DFT results

Q: What does HSE06 on r²SCAN+rVV10 geometries give for antipolar orthorhombic (Pbca) Hf0.5Zr0.5O2 with Y on 12.5% of the cation sites and compensating vacancies on 3.12% of the O sites (stress-free, one quasi-random Hf14Zr14Y4O62 cell) (remark: not checked against measurements)?
A: The ΔE vs. Pca2_1 is 0.8 meV per formula unit.

Q: What does HSE06 on r²SCAN+rVV10 geometries give for Ti-doped t-HfO₂ (P42/nmc, 12.5% Ti on cation sites) (stress-free, one quasi-random Hf28Ti4O64 cell) (remark: the same calculation in r2SCAN+rVV10 missed its lab check; the tetragonal cell is distorted, and is tetragonal only on average)?
A: The ΔE vs. Pca2_1 is 24.9 meV per formula unit.

Task: estimate the DFT (LDA) result for m-Hf₀.₅Zr₀.₅O₂ (space group P21/c) with substitutional Y at 6.25% and Gd at 6.25% of cation sites plus charge-compensating vacancies at 3.12% of O sites (stress-free, one quasi-random Hf14Zr14Y2Gd2O62 cell) (remark: not checked against measurements).
Answer: ΔE vs. Pca2_1 -15.1 meV per formula unit

Task: estimate the r²SCAN+rVV10 result for Ce-doped t-ZrO₂ (P42/nmc, 25% Ce on cation sites) (stress-free, one quasi-random Zr24Ce8O64 cell) (remark: this method missed its lab check; the polar phase is strongly distorted).
Answer: ΔE vs. Pca2_1 -17.1 meV per formula unit

Q: What does r²SCAN+rVV10 give for non-polar orthorhombic (Pbcn) Hf0.5Zr0.5O2 with V on 6.25% of the cation sites and N on 3.12% of the anion sites (stress-free, one quasi-random Hf15Zr15V2O62N2 cell) (remark: not checked against measurements)?
A: The ΔE vs. Pca2_1 is 60.6 meV per formula unit.

Task: estimate the DFT-PBEsol result for lutetium and tantalum co-doped ZrO₂, monoclinic P21/c polymorph, 6.25% and 6.25% of cation sites respectively (stress-free, one quasi-random Zr28Lu2Ta2O64 cell) (remark: not checked against measurements).
Answer: ΔE vs. Pca2_1 -49.7 meV per formula unit

Q: What does HSE06 on r²SCAN+rVV10 geometries give for antipolar orthorhombic (Pbca) HfO₂ doped with 12.5 cat.% Yb, charge-compensated by oxygen vacancies on 3.12% of the O sites (stress-free, one quasi-random Hf28Yb4O62 cell) (remark: not checked against measurements)?
A: The ΔE vs. Pca2_1 is -2.0 meV per formula unit.

Task: estimate the DFT-PBEsol result for P42/nmc-phase ZrO₂ with 12.5% Ce on the cation sublattice, dopants filling neighbouring cation planes one by one, the planes normal to the b axis of the polar phase (stress-free, Zr28Ce4O64 cell) (remark: the same calculation in r2SCAN+rVV10 missed its lab check).
Answer: ΔE vs. Pca2_1 3.0 meV per formula unit

Task: estimate the DFT-r2SCAN result for the P21/c monoclinic phase of HfO₂ with Dy dopants at 12.5% of cation sites and charge-neutralizing O vacancies at 3.12% of sites (stress-free, one quasi-random Hf28Dy4O62 cell) (remark: not checked against measurements).
Answer: ΔE vs. Pca2_1 -34.1 meV per formula unit

Task: estimate the r²SCAN+rVV10 result for Hf₀.₅Zr₀.₅O₂ in the tetragonal P42/nmc structure with Gd replacing 6.25% of the cations, charge-balanced by vacancies on 1.56% of the O sites (stress-free, one quasi-random Hf15Zr15Gd2O63 cell) (remark: this method missed its lab check).
Answer: ΔE vs. Pca2_1 15.6 meV per formula unit

Q: What does DFT (LDA) give for the P21/c monoclinic phase of Hf₀.₅Zr₀.₅O₂ with Er dopants at 12.5% of cation sites and charge-neutralizing O vacancies at 3.12% of sites (stress-free, one quasi-random Hf14Zr14Er4O62 cell) (remark: not checked against measurements)?
A: The ΔE vs. Pca2_1 is -16.1 meV per formula unit.

Task: estimate the HSE06 on r²SCAN+rVV10 geometries result for antipolar orthorhombic (Pbca) HfO₂ doped with 3.12 cat.% Ca, charge-compensated by oxygen vacancies on 1.56% of the O sites (stress-free, one quasi-random Hf31CaO63 cell) (remark: not checked against measurements).
Answer: ΔE vs. Pca2_1 -12.3 meV per formula unit

Task: estimate the DFT (LDA) result for m-Hf₀.₅Zr₀.₅O₂ (space group P21/c) with substitutional La at 3.12% and Ga at 3.12% of cation sites plus charge-compensating vacancies at 1.56% of O sites (stress-free, one quasi-random Hf15Zr15LaGaO63 cell) (remark: not checked against measurements).
Answer: ΔE vs. Pca2_1 -22.5 meV per formula unit

Q: What does DFT-PBEsol give for Hf₀.₅Zr₀.₅O₂ in the tetragonal P42/nmc structure with Sr replacing 3.12% of the cations, charge-balanced by vacancies on 1.56% of the O sites (stress-free, one quasi-random Zr16Hf15SrO63 cell) (remark: the same calculation in r2SCAN+rVV10 missed its lab check; the tetragonal cell is distorted, and is tetragonal only on average)?
A: The ΔE vs. Pca2_1 is 30.8 meV per formula unit.

Q: What does r²SCAN+rVV10 give for P42/nmc ZrO₂ containing 3.12 cation% Y, 3.12 cation% Ga and compensating vacancies on 1.56% of O sites (stress-free, one quasi-random Zr30YGaO63 cell) (remark: this method missed its lab check)?
A: The ΔE vs. Pca2_1 is -7.0 meV per formula unit.

Q: What does DFT-PBEsol give for antipolar orthorhombic Pbca HfO₂ with a cerium cation fraction of 18.8% (stress-free, one quasi-random Hf26Ce6O64 cell) (remark: not checked against measurements)?
A: The ΔE vs. Pca2_1 is -3.4 meV per formula unit.

Task: estimate the HSE06 on r²SCAN+rVV10 geometries result for P42/nmc Hf₀.₅Zr₀.₅O₂ containing 6.25 cation% Gd, 6.25 cation% Sc and compensating vacancies on 3.12% of O sites (stress-free, one quasi-random Hf14Zr14Gd2Sc2O62 cell) (remark: the same calculation in r2SCAN+rVV10 missed its lab check; the polar phase is strongly distorted).
Answer: ΔE vs. Pca2_1 -0.1 meV per formula unit

Q: What does HSE06 on r²SCAN+rVV10 geometries give for antipolar orthorhombic Pbca Hf₀.₂₅Zr₀.₇₅O₂ with a cerium cation fraction of 6.25% (stress-free, one quasi-random Zr23Hf7Ce2O64 cell) (remark: not checked against measurements)?
A: The ΔE vs. Pca2_1 is -5.2 meV per formula unit.

Q: What does r²SCAN+rVV10 give for the P21/c monoclinic phase of ZrO₂ with Dy dopants at 18.8% of cation sites and charge-neutralizing O vacancies at 4.69% of sites (stress-free, one quasi-random Zr26Dy6O61 cell) (remark: not checked against measurements; the polar phase is strongly distorted; a more distorted form of the stress-free polar phase is lower)?
A: The ΔE vs. Pca2_1 is -6.9 meV per formula unit.

Q: What does HSE06 on r²SCAN+rVV10 geometries give for baddeleyite-type (P21/c) ZrO₂ with Sn substituting 3.12% of the cations and uncompensated vacancies on 3.12% of the O sites (stress-free, one quasi-random Zr31SnO62 cell) (remark: not checked against measurements)?
A: The ΔE vs. Pca2_1 is -65.3 meV per formula unit.

Q: What does DFT (LDA) give for non-polar orthorhombic (Pbcn) HfO2 with Zr on 25% of the cation sites, with the dopants filling adjacent cation planes in turn, normal to the polar phase's a axis (stress-free, Hf24Zr8O64 cell) (remark: not checked against measurements)?
A: The ΔE vs. Pca2_1 is 134.4 meV per formula unit.

Q: What does r²SCAN+rVV10 give for the P21/c monoclinic phase of Hf₀.₅Zr₀.₅O₂ with Be dopants at 9.38% of cation sites and charge-neutralizing O vacancies at 4.69% of sites (stress-free, one quasi-random Zr15Hf14Be3O61 cell) (remark: not checked against measurements)?
A: The ΔE vs. Pca2_1 is -46.4 meV per formula unit.

Q: What does r²SCAN+rVV10 give for the P21/c monoclinic phase of ZrO₂ with Mg dopants at 6.25% of cation sites and charge-neutralizing O vacancies at 3.12% of sites (stress-free, one quasi-random Zr30Mg2O62 cell) (remark: not checked against measurements)?
A: The ΔE vs. Pca2_1 is -38.2 meV per formula unit.

Task: estimate the r²SCAN+rVV10 result for ZrO₂ in the tetragonal P42/nmc structure with Zn replacing 6.25% of the cations, charge-balanced by vacancies on 3.12% of the O sites (stress-free, one quasi-random Zr30Zn2O62 cell) (remark: this method missed its lab check).
Answer: ΔE vs. Pca2_1 -16.8 meV per formula unit